First-principles data

At the DFT-PBEsol level, MgPbSSe (R3m) shows a volume per atom of 22.9 Å³ per atom.